First-principles data

Within PBE, InGaO3 [#148] is found to have a hole mass (harmonic mean over directions) of 1.715 m_e. WMoSe2Te2 [#156] (-1% isotropic strain within the (0001) plane) was studied in optB88-vdW, where its hole mass (harmonic mean over directions) equals 1.161 m_e, its energy relative to the unstrained cell equals 2.915 meV/atom and its mean in-plane stress, positive in tension equals -1.879 GPa. Within PBE, Na3SbSeS3 [#160] (-2.25% isotropic strain within the (0001) plane) is found to have a hole mass (harmonic mean over directions) of 0.956 m_e, an energy relative to the unstrained cell of 2.785 meV/atom and a mean in-plane stress, positive in tension of -0.832 GPa. Within PBEsol, La2PbSnO6 [#148] is found to have a hole mass (harmonic mean over directions) of 1.766 m_e, a shear modulus (Hill average) of 41.17 GPa, a Young's modulus (Hill average) of 107.7 GPa, an elastic constant C11 of 199.9 GPa and an elastic constant C12 of 104.9 GPa. LiSe2O2Cl [#44] was studied in PBEsol+D3, where its hole mass (harmonic mean over directions) equals 0.984 m_e. Within r2SCAN, ScPO4 [I-4] (+2.4% biaxial strain in the (001) plane) (remark: doubtful) is found to have a hole mass (harmonic mean over directions) of 2.041 m_e. Within LDA, Cu3TeS3Cl [#160] (-0.5% isotropic strain within the (11-20) plane) is found to have a hole mass (harmonic mean over directions) of 0.847 m_e. CaPt3O6 [#65] was studied in LAK (remark: doubtful), where its hole mass (harmonic mean over directions) equals 1.003 m_e. Within AM05, TaNbO5 [Pmc21] (remark: doubtful) is found to have a hole mass (harmonic mean over directions) of 4.870 m_e. Within r2SCAN+D3(BJ)-ATM, AlCl3 (aluminum chloride) [#12] (+2.4% isotropic strain within the (001) plane) is found to have a hole mass (harmonic mean over directions) of 1.678 m_e, an energy relative to the unstrained cell of 7.915 meV/atom and a mean in-plane stress, positive in tension of 2.271 GPa. Within r2SCAN+D3(BJ), SiH [#164] (-1% isotropic strain within the (0001) plane) (remark: doubtful) is found to have a hole mass (harmonic mean over directions) of 0.288 m_e. Within PBE, BaTiO3 (barium titanate) [#20] (+1.6% isotropic strain within the (001) plane) is found to have a hole mass (harmonic mean over directions) of 1.707 m_e. Hf2TiGeO8 [#8] was studied in PBEsol (remark: doubtful), where its hole mass (harmonic mean over directions) equals 5.071 m_e. NaAg4Br5 [#12] (+2.4% isotropic strain within the (001) plane) was studied in PBE (remark: doubtful), where its hole mass (harmonic mean over directions) equals 0.752 m_e. TiSiO4 (titanium orthosilicate) [#113] was studied in r2SCAN, where its hole mass (harmonic mean over directions) equals 1.898 m_e. Within PBEsol, Ba2BiTaO6 [#38] (remark: doubtful) is found to have a hole mass (harmonic mean over directions) of 0.273 m_e. ScGaN2 [P3m1] was studied in rSCAN, where its hole mass (harmonic mean over directions) equals 2.485 m_e. Ta2O5 (tantalum pentoxide) [#25] was studied in PBEsol, where its hole mass (harmonic mean over directions) equals 1.857 m_e. Ba2SrZr3O9 [#65] was studied in PBE (remark: doubtful), where its hole mass (harmonic mean over directions) equals 1.224 m_e. Within PBE+U, defect chalcopyrite cadmium gallium selenide [#82] is found to have a hole mass (harmonic mean over directions) of 0.326 m_e. Within PBEsol, SbTaO4 [#65] is found to have a hole mass (harmonic mean over directions) of 1.477 m_e. Within GLLB-SC, SrZnTe2 [#156] (at a pressure of 0.5 GPa) is found to have a hole mass (harmonic mean over directions) of 0.640 m_e. Sn2Ge2Se3Te [Pm] was studied in LDA (remark: doubtful: the gap is so narrow that the bands may be inverted), where its hole mass (harmonic mean over directions) equals 0.192 m_e. Al4Te2SeS [#156] was studied in PBEsol+D3, where its hole mass (harmonic mean over directions) equals 0.337 m_e.